Relaxed structures from a DFT study of As on Si's site near the interface of SiO2 on Si(001) (model 3)

They can include metastable forms and reference structures, such as a clean host or a free molecule. Learned potentials proposed many of the starting structures, and made any amorphous part.

A periodic cell (AsH6O69Si132, charge -1), relaxed in HSE06:
208
Lattice="10.8886 0 0 0 10.8886 0 0.5359 0.1607 30.0152" pbc="T T T"
O 8.279 2.763 0.245
O 2.778 8.239 0.187
Si 3.946 9.34 0.6
Si 1.307 1.269 0.744
Si 7.174 1.601 0.663
Si 4.253 4.441 0.739
Si 1.617 7.178 0.658
Si 9.416 3.8 0.821
Si 7.434 7.425 0.794
Si 9.1 9.166 0.767
Si 5.535 2.812 1.892
Si 2.841 0.035 1.984
Si 8.302 5.55 1.965
Si 0.035 8.274 1.996
Si 5.564 8.262 1.969
Si 8.244 0.053 2.072
Si 2.789 5.647 2.059
Si 0.051 2.658 2.157
Si 4.209 1.435 3.304
Si 1.466 4.142 3.346
Si 6.89 4.168 3.308
Si 9.685 6.82 3.383
Si 4.228 6.916 3.398
Si 1.44 9.607 3.363
Si 6.834 9.629 3.406
Si 9.61 1.323 3.499
Si 2.841 2.777 4.687
Si 8.241 2.791 4.709
Si 5.553 5.497 4.723
Si 8.258 8.21 4.684
Si 2.826 8.255 4.718
Si 5.515 0.101 4.754
Si 0.132 5.475 4.753
Si 0.117 10.899 4.806
Si 1.48 1.42 6.085
Si 6.903 1.439 6.095
Si 4.193 4.132 6.072
Si 9.63 4.115 6.08
Si 1.498 6.854 6.081
Si 6.917 6.859 6.078
Si 9.614 9.534 6.1
Si 4.162 9.608 6.097
Si 8.266 0.047 7.435
Si 5.547 2.785 7.446
Si 10.991 2.756 7.444
Si 2.844 5.489 7.444
Si 8.278 5.483 7.429
Si 5.539 8.224 7.427
Si 10.995 8.184 7.436
Si 2.814 0.062 7.459
Si 4.187 1.421 8.789
Si 9.632 1.39 8.815
Si 1.479 4.111 8.791
Si 6.925 4.127 8.802
Si 9.65 6.818 8.79
Si 4.202 6.853 8.812
Si 1.454 9.559 8.793
Si 6.897 9.581 8.795
Si 5.529 0.069 10.143
Si 11.008 5.453 10.145
Si 8.268 8.182 10.108
Si 2.847 2.764 10.16
Si 8.268 2.756 10.175
Si 5.575 5.483 10.16
Si 2.819 8.212 10.16
Si 10.994 10.904 10.164
Si 1.499 1.374 11.498
Si 6.864 1.417 11.535
Si 4.227 4.115 11.523
Si 9.658 4.108 11.524
Si 1.486 6.795 11.504
Si 6.946 6.835 11.513
Si 9.609 9.518 11.48
Si 4.173 9.608 11.504
Si 11.039 2.724 12.836
Si 10.945 8.108 12.815
Si 5.559 8.235 12.79
Si 8.203 10.859 12.798
Si 2.892 5.471 12.876
Si 8.302 5.467 12.895
Si 2.832 10.941 12.926
Si 5.541 2.789 12.967
Si 9.594 1.327 14.056
Si 1.421 9.453 14.114
Si 1.547 4.062 14.197
Si 4.269 6.904 14.185
Si 6.87 9.527 14.227
Si 6.953 4.169 14.318
Si 9.647 6.798 14.301
Si 4.183 1.416 14.36
Si 10.864 10.752 15.376
Si 8.36 2.683 15.507
Si 2.81 8.188 15.502
Si 11.087 5.391 15.552
Si 5.745 5.758 15.628
Si 8.231 8.181 15.611
Si 5.564 10.898 15.645
Si 3.016 2.973 15.733
O 1.03 0.841 16.158
Si 10.1 3.647 16.747
Si 4.196 4.623 16.837
Si 1.778 6.561 16.845
Si 7.246 1.144 16.885
Si 4.011 9.622 16.885
Si 9.37 9.741 16.866
O 2.311 2.609 17.222
Si 6.903 7.109 17.231
Si 0.799 2.009 17.253
O 2.996 5.608 17.386
O 8.329 10.904 17.391
H 3.11 10.554 17.613
O 4.986 3.992 18.111
H 9.706 4.045 18.109
O 1.05 7.205 18.146
O 6.705 1.971 18.18
O 9.965 8.975 18.188
Si 5.395 8.52 18.375
O 11.178 1.286 18.604
Si 6.278 3.378 18.848
O 7.535 4.412 18.825
O 9.545 6.417 18.895
Si 10.597 7.66 18.905
Si 7.981 5.966 19.086
O 6.014 9.787 19.234
O 4.807 7.485 19.512
Si 10.919 1.218 20.194
O 5.827 3.099 20.355
O 11.041 8.091 20.393
O 9.337 1.144 20.576
O 4.696 0.748 20.737
O 7.742 6.19 20.681
Si 5.677 10.358 20.721
O 0.699 10.724 20.729
O 0.672 2.555 20.795
O 3.265 2.896 21.022
Si 4.617 7.615 21.123
Si 4.734 2.292 21.227
Si 10.943 9.377 21.368
O 7.057 10.836 21.382
O 1.634 4.897 21.533
O 3.109 7.161 21.462
O 4.933 9.157 21.52
O 9.364 9.637 21.618
Si 8.611 0.177 21.673
Si 1.823 3.276 21.658
O 5.602 6.66 21.957
Si 7.061 6.003 22.148
Si 2.443 6.013 22.384
O 6.966 4.457 22.629
O 5.233 2.444 22.755
O 0.809 9.085 22.75
O 8.779 0.808 23.133
O 1.638 2.718 23.153
O 3.605 5.198 23.152
O 7.848 6.805 23.296
O 1.54 6.7 23.515
Si 6.224 3.397 23.619
H 2.047 3.162 23.902
Si 0.739 8.023 23.967
O 10.129 7.557 24.216
O 7.234 2.447 24.429
Si 8.127 1.104 24.58
O 5.382 4.228 24.72
Si 3.998 5.051 24.709
Si 8.675 7.073 24.66
O 7.258 10.722 25.071
O 2.777 4.175 25.326
O 1.342 8.689 25.284
O 4.159 6.494 25.383
O 8.782 5.696 25.519
O 9.363 1.438 25.56
O 8.043 8.238 25.552
O 5.535 8.748 25.764
H 2.877 10.602 25.888
Si 7.023 9.404 26.04
O 0.771 2.706 26.179
Si 2.181 9.438 26.449
Si 4.605 7.625 26.466
Si 2.033 3.598 26.645
Si 10.187 2.227 26.691
Si 8.978 5.161 27.037
O 3.266 8.36 27.011
O 9.379 3.585 27.07
O 3.092 2.691 27.444
O 1.585 4.861 27.532
O 5.286 4.146 27.636
O 5.393 6.825 27.633
O 7.195 9.799 27.567
O 1.155 9.948 27.595
O 10.158 6.043 27.745
O 7.604 5.366 27.845
O 10.418 1.174 27.901
Si 6.041 5.462 28.218
As 6.057 0.369 28.254
Si 4.306 3.098 28.448
Si 0.575 5.549 28.581
Si 11.063 10.746 28.605
O 5.01 1.868 29.128
O 9.968 9.717 29.208
O 5.16 10.078 29.272
O 7.359 0.822 29.401
O 1.373 6.716 29.361
H 7.693 7.371 29.375
O 10.92 4.444 29.618
O 3.716 4.04 29.656
H 2.411 2.314 29.757
O 5.877 5.464 29.845
O 0.965 0.322 29.933

A periodic cell (AsH6O69Si132, charge -1), relaxed in HSE06:
208
Lattice="10.8886 0 0 0 10.8886 0 0.5359 0.1607 30.0152" pbc="T T T"
O 7.992 3.117 0.037
O 2.702 8.324 0.155
Si 6.618 2.288 0.371
Si 1.557 7.258 0.633
Si 3.921 9.364 0.564
Si 1.27 1.351 0.696
Si 7.358 7.578 0.726
Si 9.052 9.188 0.742
Si 9.242 3.936 0.764
Si 4.307 4.621 0.802
O 7.119 0.861 0.959
Si 2.837 0.128 1.919
Si 5.517 8.313 1.943
Si 8.109 0.024 1.991
Si 10.792 2.705 2.039
Si 2.695 5.73 2.008
Si 8.226 5.668 1.961
Si 10.884 8.351 1.978
Si 5.456 3.145 2.161
Si 4.155 1.519 3.306
Si 1.366 4.171 3.26
Si 1.424 9.689 3.311
Si 9.48 1.373 3.398
Si 6.954 4.339 3.446
Si 9.648 6.89 3.365
Si 4.18 6.955 3.369
Si 6.778 9.631 3.411
Si 10.919 0.07 4.719
Si 5.473 0.158 4.729
Si 2.745 2.834 4.654
Si 8.217 2.833 4.736
Si 0.087 5.524 4.711
Si 2.784 8.314 4.681
Si 8.218 8.251 4.686
Si 5.499 5.591 4.767
Si 1.394 1.464 6.042
Si 4.13 4.171 6.046
Si 1.46 6.897 6.041
Si 6.862 1.474 6.09
Si 9.614 4.162 6.076
Si 6.871 6.933 6.105
Si 9.576 9.586 6.071
Si 4.12 9.659 6.071
Si 2.749 0.103 7.416
Si 8.228 0.083 7.423
Si 5.489 2.818 7.42
Si 10.953 2.8 7.442
Si 2.799 5.535 7.422
Si 8.233 5.518 7.414
Si 10.955 8.222 7.399
Si 5.495 8.294 7.435
Si 4.133 1.45 8.762
Si 9.591 1.425 8.802
Si 1.448 4.151 8.779
Si 6.877 4.154 8.777
Si 4.162 6.89 8.793
Si 9.612 6.856 8.765
Si 1.411 9.589 8.764
Si 6.864 9.627 8.798
Si 5.484 0.106 10.13
Si 2.808 2.793 10.144
Si 5.533 5.509 10.138
Si 10.965 5.487 10.125
Si 2.775 8.242 10.137
Si 8.233 8.21 10.095
Si 10.953 10.928 10.142
Si 8.218 2.783 10.157
Si 1.462 1.393 11.476
Si 6.827 1.44 11.527
Si 4.195 4.132 11.507
Si 9.618 4.129 11.499
Si 1.447 6.822 11.485
Si 6.912 6.851 11.49
Si 9.576 9.54 11.469
Si 4.135 9.627 11.482
Si 10.995 2.737 12.81
Si 2.853 5.489 12.85
Si 10.914 8.131 12.808
Si 5.523 8.247 12.762
Si 8.172 10.88 12.791
Si 8.264 5.479 12.874
Si 2.794 10.956 12.904
Si 5.503 2.8 12.959
Si 9.571 1.339 14.059
Si 1.395 9.473 14.11
Si 1.512 4.066 14.163
Si 4.237 6.911 14.158
Si 6.832 9.533 14.202
Si 4.147 1.41 14.348
Si 6.923 4.172 14.301
Si 9.615 6.802 14.277
Si 10.828 10.749 15.387
Si 8.319 2.684 15.505
Si 11.052 5.384 15.522
Si 2.792 8.194 15.483
Si 5.7 5.748 15.599
Si 8.183 8.172 15.578
Si 5.521 10.879 15.636
Si 2.975 2.972 15.703
O 0.968 0.776 16.27
Si 10.071 3.64 16.729
Si 4.159 4.608 16.814
Si 1.755 6.553 16.794
Si 9.317 9.719 16.84
Si 7.202 1.125 16.868
Si 3.994 9.592 16.911
O 2.275 2.614 17.193
Si 6.863 7.089 17.186
Si 0.765 2.015 17.285
O 2.965 5.603 17.357
O 8.293 10.894 17.376
H 3.092 10.527 17.636
O 4.928 3.962 18.095
H 9.705 4.049 18.093
O 1.026 7.213 18.083
O 6.63 1.92 18.171
O 9.92 8.958 18.164
Si 5.388 8.477 18.402
O 11.179 1.417 18.705
O 7.496 4.355 18.72
Si 6.226 3.343 18.818
O 9.525 6.379 18.796
Si 10.566 7.63 18.844
Si 7.963 5.907 18.97
O 6.022 9.739 19.259
O 4.848 7.428 19.555
Si 10.947 1.196 20.281
O 5.807 3.092 20.344
O 11.027 8.018 20.337
O 7.724 6.104 20.562
O 9.37 1.106 20.686
O 0.713 10.649 20.678
O 4.755 0.706 20.785
Si 5.712 10.301 20.755
O 0.718 2.455 21.014
O 3.31 2.82 21.183
Si 4.693 7.545 21.173
Si 4.801 2.247 21.285
Si 10.973 9.295 21.321
O 7.098 10.756 21.418
O 3.208 7.044 21.543
O 4.969 9.1 21.558
O 9.403 9.55 21.618
O 1.689 4.819 21.699
Si 8.649 10.971 21.732
Si 1.88 3.199 21.839
O 5.719 6.629 22.013
Si 7.172 5.925 22.071
Si 2.534 5.938 22.509
O 7.072 4.394 22.593
O 0.886 8.989 22.671
O 5.385 2.38 22.787
O 8.151 6.683 23.089
O 8.814 0.612 23.23
O 3.676 5.112 23.294
O 1.719 2.673 23.351
Si 6.375 3.353 23.631
O 1.661 6.686 23.625
Si 0.856 8.038 23.974
H 2.174 3.109 24.077
O 10.261 7.587 24.319
O 7.414 2.434 24.445
Si 8.78 7.041 24.529
Si 8.29 1.091 24.673
O 5.56 4.195 24.744
Si 4.164 4.995 24.829
O 7.947 8.235 25.173
O 1.487 8.832 25.202
O 7.404 10.808 25.371
O 9.629 1.473 25.499
O 8.812 5.712 25.464
O 4.325 6.464 25.45
O 3.015 4.099 25.552
O 5.516 8.853 25.734
Si 7.069 9.32 25.972
H 3.022 10.655 26.019
O 1.086 2.559 26.443
Si 4.68 7.674 26.479
Si 2.269 9.479 26.462
Si 10.387 2.223 26.712
Si 2.377 3.441 26.893
O 9.564 3.603 26.974
Si 9.141 5.179 26.96
O 3.296 8.331 27.006
O 10.444 6.002 27.503
O 7.377 9.171 27.529
O 3.599 2.569 27.579
O 5.45 4.38 27.592
O 1.177 9.951 27.565
O 5.565 6.988 27.651
O 1.852 4.64 27.837
O 10.399 1.161 27.937
O 7.815 5.452 27.861
Si 6.246 5.648 28.238
Si 4.83 3.173 28.482
Si 0.695 5.516 28.563
Si 11.101 10.737 28.597
As 7.065 10.185 29.009
O 6.116 2.338 29.082
O 9.986 9.723 29.183
O 5.206 10.023 29.229
O 1.409 6.75 29.31
H 7.781 7.283 29.344
O 10.796 4.584 29.603
H 2.353 2.406 29.689
O 4.064 3.801 29.761
O 5.944 5.581 29.85
O 1.023 0.319 29.902

A periodic cell (AsH6O69Si132, net moment 1 μB), relaxed in HSE06:
208
Lattice="10.8886 0 0 0 10.8886 0 0.5359 0.1607 30.0152" pbc="T T T"
O 2.604 8.126 0.198
O 8.305 2.716 0.342
Si 3.477 9.491 0.394
Si 4.407 4.106 0.602
Si 1.516 7.009 0.685
Si 1.268 1.359 0.777
Si 7.224 1.56 0.776
Si 7.568 7.32 0.814
O 4.991 9.045 0.826
Si 9.177 9.104 0.775
Si 9.44 3.761 0.887
Si 2.8 5.368 1.852
Si 8.365 5.488 2.041
Si 5.735 8.14 1.996
Si 2.707 0.071 2.071
Si 5.648 2.762 2.056
Si 0.047 8.182 2.066
Si 8.274 10.829 2.104
Si 10.911 2.628 2.243
Si 4.212 6.762 3.233
Si 4.219 1.374 3.35
Si 1.498 4.072 3.366
Si 6.963 4.143 3.415
Si 1.413 9.543 3.421
Si 9.598 1.248 3.54
Si 9.699 6.774 3.472
Si 6.884 9.546 3.481
Si 2.858 2.721 4.728
Si 5.543 5.473 4.72
Si 2.859 8.141 4.651
Si 5.532 0.031 4.782
Si 8.272 2.726 4.78
Si 0.179 5.419 4.784
Si 8.286 8.153 4.775
Si 0.106 10.839 4.861
Si 1.49 1.365 6.113
Si 6.903 1.386 6.135
Si 4.207 4.098 6.092
Si 9.673 4.061 6.116
Si 1.532 6.812 6.095
Si 6.907 6.807 6.112
Si 4.173 9.509 6.076
Si 9.624 9.491 6.175
Si 8.291 5.431 7.441
Si 11.02 2.708 7.483
Si 5.557 2.751 7.469
Si 2.864 5.453 7.471
Si 0.141 8.139 7.465
Si 5.548 8.18 7.457
Si 2.833 10.875 7.451
Si 8.269 10.898 7.484
Si 4.192 1.371 8.787
Si 9.646 1.357 8.847
Si 1.499 4.077 8.817
Si 6.942 4.088 8.825
Si 4.215 6.817 8.842
Si 9.663 6.777 8.801
Si 1.476 9.521 8.82
Si 6.898 9.544 8.827
Si 8.284 8.148 10.122
Si 2.866 2.724 10.172
Si 8.286 2.73 10.201
Si 11.02 5.421 10.162
Si 5.596 5.454 10.181
Si 2.838 8.183 10.189
Si 5.536 10.932 10.161
Si 11.014 10.873 10.185
Si 1.513 1.353 11.518
Si 6.872 1.396 11.546
Si 4.242 4.086 11.533
Si 9.672 4.088 11.548
Si 1.494 6.771 11.519
Si 6.961 6.814 11.534
Si 9.62 9.491 11.492
Si 4.184 9.589 11.527
Si 10.955 8.088 12.827
Si 5.577 8.224 12.808
Si 8.212 10.841 12.802
Si 11.056 2.71 12.854
Si 2.906 5.452 12.881
Si 8.32 5.455 12.916
Si 2.846 10.926 12.945
Si 5.563 2.776 12.979
Si 9.597 1.314 14.055
Si 1.427 9.437 14.121
Si 1.559 4.059 14.211
Si 4.278 6.893 14.191
Si 6.883 9.525 14.243
Si 6.966 4.164 14.335
Si 9.658 6.793 14.323
Si 4.203 1.412 14.365
Si 10.881 10.757 15.372
Si 8.38 2.679 15.512
Si 2.816 8.177 15.507
Si 11.103 5.394 15.572
Si 5.765 5.77 15.636
Si 8.255 8.195 15.627
Si 3.051 2.984 15.727
Si 5.583 10.906 15.657
O 1.064 0.879 16.09
Si 10.117 3.646 16.757
Si 4.216 4.637 16.842
Si 7.267 1.156 16.902
Si 1.79 6.565 16.873
Si 4.006 9.636 16.869
Si 9.397 9.761 16.881
Si 0.838 2.018 17.217
O 2.35 2.613 17.213
Si 6.908 7.139 17.239
O 3.01 5.61 17.402
O 8.346 10.913 17.407
H 3.096 10.567 17.591
O 5.014 4.009 18.112
H 9.714 4.031 18.121
O 6.745 2.002 18.195
O 1.069 7.212 18.18
O 9.992 8.996 18.201
Si 5.378 8.549 18.367
O 0.359 1.253 18.553
Si 6.308 3.41 18.855
O 7.554 4.455 18.863
O 9.557 6.445 18.923
Si 10.614 7.684 18.928
Si 7.985 6.018 19.095
O 5.989 9.83 19.216
O 4.77 7.536 19.514
Si 10.942 1.248 20.131
O 9.344 1.176 20.438
O 5.842 3.135 20.36
O 11.037 8.137 20.42
O 4.675 0.8 20.732
O 0.67 2.604 20.724
O 7.717 6.301 20.682
Si 5.661 10.415 20.696
O 0.709 10.778 20.735
O 3.262 2.96 21.008
Si 4.577 7.686 21.119
Si 4.726 2.345 21.213
O 7.051 10.906 21.328
Si 10.932 9.442 21.37
O 1.62 4.962 21.455
O 3.061 7.262 21.475
O 4.927 9.221 21.517
Si 8.609 0.27 21.573
Si 1.803 3.342 21.596
O 9.355 9.725 21.614
O 5.548 6.72 21.96
Si 7.027 6.111 22.138
Si 2.372 6.086 22.342
O 6.961 4.564 22.616
O 5.225 2.514 22.743
O 0.773 9.166 22.772
O 8.788 1.024 22.979
O 1.583 2.816 23.102
O 3.523 5.293 23.152
O 7.777 6.945 23.303
O 1.399 6.725 23.45
Si 6.205 3.496 23.58
H 2.01 3.265 23.836
Si 0.687 8.077 23.956
O 10.061 7.703 24.274
Si 8.132 1.23 24.43
O 7.24 2.575 24.402
O 5.339 4.32 24.67
Si 3.959 5.147 24.69
Si 8.604 7.198 24.667
O 7.234 10.8 24.774
O 2.744 4.286 25.348
O 1.369 8.668 25.276
O 4.16 6.599 25.363
O 9.357 1.44 25.461
O 8.695 5.807 25.504
O 7.96 8.366 25.587
O 5.472 8.927 25.75
Si 6.953 9.606 25.838
H 2.829 10.654 25.84
O 0.757 2.722 26.171
Si 4.593 7.736 26.432
Si 2.155 9.488 26.421
Si 10.149 2.235 26.614
Si 2.035 3.596 26.628
O 9.311 3.588 26.95
Si 8.926 5.165 26.971
O 3.274 8.459 27.032
O 3.141 2.644 27.322
O 7.147 10.316 27.293
O 5.155 4.364 27.386
O 5.591 1.703 27.502
O 1.614 4.777 27.636
O 5.449 6.984 27.594
O 1.122 9.995 27.557
O 10.141 5.979 27.69
O 10.335 1.181 27.834
O 7.563 5.358 27.81
Si 4.617 2.927 27.92
Si 5.997 5.549 28.116
As 6.056 0.24 28.433
Si 11.397 5.473 28.578
Si 11.05 10.809 28.571
O 10 9.761 29.234
O 7.3 1.028 29.385
O 1.228 6.672 29.373
H 7.746 7.229 29.416
O 4.519 3.099 29.531
O 10.854 4.371 29.611
O 5.751 5.396 29.719
O 1 0.469 29.831
H 2.474 2.487 29.919

A periodic cell (H6O69Si133), relaxed in r2SCAN:
208
Lattice="10.8886 0 0 0 10.8886 0 0.5359 0.1607 30.0152" pbc="T T T"
O 8.307 2.63 0.191
Si 3.841 9.61 0.19
Si 1.702 7.217 0.501
Si 4.406 4.146 0.638
Si 1.281 1.335 0.699
Si 7.193 1.52 0.747
Si 9.197 9.094 0.731
Si 9.446 3.691 0.773
Si 7.634 7.275 0.798
O 5.16 8.94 0.847
Si 2.859 5.508 1.802
Si 2.87 0.099 1.877
Si 0.161 8.242 1.946
Si 5.709 2.808 2.047
Si 8.447 5.436 1.979
Si 5.857 8.086 2.063
Si 8.317 10.834 2.071
Si 0.062 2.63 2.167
Si 4.277 1.396 3.29
Si 1.533 4.129 3.271
Si 4.282 6.777 3.261
Si 1.542 9.599 3.294
Si 7.038 4.162 3.402
Si 9.811 6.785 3.36
Si 9.658 1.26 3.496
Si 6.966 9.56 3.49
Si 2.902 2.758 4.649
Si 2.918 8.185 4.617
Si 0.235 5.441 4.738
Si 5.616 5.476 4.722
Si 8.393 8.149 4.723
Si 5.581 0.053 4.752
Si 8.338 2.732 4.758
Si 0.209 10.858 4.78
Si 1.548 1.399 6.064
Si 6.957 1.399 6.111
Si 4.257 4.099 6.062
Si 9.73 4.085 6.087
Si 1.587 6.836 6.055
Si 6.988 6.829 6.084
Si 4.227 9.537 6.059
Si 9.724 9.505 6.116
Si 8.346 5.444 7.429
Si 2.917 5.469 7.438
Si 0.202 8.152 7.446
Si 5.61 8.198 7.43
Si 2.88 10.905 7.426
Si 8.34 10.901 7.44
Si 0.185 2.728 7.455
Si 5.604 2.757 7.454
Si 4.237 1.385 8.782
Si 9.695 1.371 8.822
Si 1.549 4.096 8.797
Si 6.985 4.103 8.813
Si 4.269 6.832 8.819
Si 9.714 6.795 8.79
Si 1.527 9.542 8.804
Si 6.958 9.56 8.803
Si 8.327 8.16 10.116
Si 2.906 2.74 10.166
Si 8.326 2.737 10.192
Si 11.065 5.432 10.156
Si 5.635 5.465 10.175
Si 2.887 8.195 10.177
Si 5.584 10.94 10.151
Si 11.055 10.887 10.175
Si 1.548 1.368 11.518
Si 6.907 1.407 11.547
Si 4.276 4.101 11.536
Si 9.71 4.098 11.547
Si 1.534 6.785 11.518
Si 6.997 6.827 11.535
Si 9.656 9.507 11.49
Si 4.229 9.599 11.527
Si 10.986 8.099 12.83
Si 5.61 8.231 12.822
Si 8.241 10.849 12.81
Si 11.087 2.717 12.867
Si 2.935 5.459 12.895
Si 8.351 5.463 12.923
Si 5.587 2.784 12.989
Si 2.879 10.936 12.95
Si 9.62 1.322 14.07
Si 1.452 9.449 14.13
Si 1.588 4.065 14.237
Si 4.303 6.902 14.211
Si 6.99 4.172 14.347
Si 9.685 6.807 14.335
Si 6.913 9.536 14.264
Si 4.221 1.425 14.391
Si 10.898 10.758 15.392
Si 8.396 2.685 15.533
Si 2.83 8.184 15.524
Si 11.122 5.404 15.593
Si 5.779 5.765 15.662
Si 8.276 8.2 15.657
Si 5.602 10.915 15.682
Si 3.054 2.977 15.784
O 1.071 0.895 16.111
Si 10.119 3.667 16.785
Si 7.283 1.165 16.935
Si 4.23 4.638 16.882
Si 1.803 6.575 16.902
Si 4.014 9.646 16.887
Si 9.417 9.767 16.916
Si 0.814 2.017 17.253
O 2.334 2.61 17.274
Si 6.917 7.142 17.273
O 3.029 5.624 17.438
O 8.361 10.919 17.448
H 3.104 10.582 17.605
H 9.707 4.053 18.147
O 6.77 2.015 18.233
O 5.028 4.026 18.163
O 1.077 7.213 18.213
O 10.003 9.007 18.248
Si 5.37 8.548 18.392
O 11.139 1.217 18.548
Si 6.322 3.417 18.904
O 7.563 4.47 18.945
O 9.558 6.452 18.978
Si 10.623 7.686 18.967
Si 7.981 6.041 19.16
O 5.973 9.831 19.251
O 4.746 7.528 19.531
Si 10.883 1.244 20.143
O 5.846 3.119 20.404
O 11.049 8.13 20.463
O 9.305 1.196 20.564
O 0.652 2.616 20.648
O 7.703 6.351 20.748
Si 5.627 10.407 20.732
O 0.677 10.785 20.746
O 4.642 0.798 20.77
O 3.242 2.981 20.997
Si 4.529 7.673 21.137
Si 4.698 2.351 21.235
O 1.554 4.976 21.374
Si 10.921 9.446 21.396
O 7.011 10.89 21.386
Si 1.762 3.359 21.545
O 3 7.278 21.484
O 4.892 9.205 21.545
O 9.335 9.703 21.639
Si 8.567 0.239 21.662
O 5.477 6.676 21.978
Si 6.98 6.13 22.191
Si 2.277 6.085 22.304
O 6.971 4.567 22.65
O 5.176 2.54 22.775
O 0.77 9.19 22.803
O 1.493 2.827 23.044
O 8.686 0.89 23.129
O 3.415 5.248 23.098
O 1.269 6.698 23.405
O 7.648 6.995 23.392
Si 6.177 3.513 23.605
H 1.955 3.213 23.796
Si 0.614 8.07 23.954
O 9.956 7.803 24.252
O 7.165 2.565 24.46
Si 8.026 1.196 24.564
Si 3.863 5.104 24.631
O 5.307 4.393 24.654
Si 8.532 7.257 24.725
O 7.107 10.828 25.062
O 2.72 4.148 25.279
O 3.919 6.552 25.328
O 1.313 8.583 25.3
O 8.717 5.844 25.513
O 9.258 1.44 25.578
O 5.381 8.762 25.635
O 7.903 8.383 25.726
H 2.788 10.594 25.76
Si 6.776 9.53 25.988
O 0.703 2.699 26.145
Si 4.472 7.64 26.388
Si 2.112 9.458 26.396
Si 1.972 3.588 26.595
Si 10.112 2.258 26.667
O 9.326 3.642 26.998
Si 8.932 5.219 26.992
O 3.225 8.445 27.042
O 3.02 2.663 27.395
O 5.246 4.119 27.425
O 1.56 4.856 27.497
O 5.32 6.811 27.502
O 1.095 10.028 27.519
O 6.636 10.052 27.532
O 10.116 6.069 27.733
O 5.203 1.396 27.785
O 7.543 5.381 27.787
O 10.331 1.229 27.909
Si 4.486 2.819 28.049
Si 5.967 5.435 28.074
Si 0.539 5.548 28.539
Si 11.027 10.802 28.57
Si 5.855 11.021 28.604
O 9.943 9.749 29.169
O 1.358 6.734 29.274
H 7.699 7.245 29.424
O 6.989 0.841 29.559
O 4.382 3.134 29.637
O 10.908 4.411 29.56
H 2.29 2.45 29.714
O 5.751 5.37 29.684
O 0.977 0.356 29.876
O 3.284 8.536 29.942
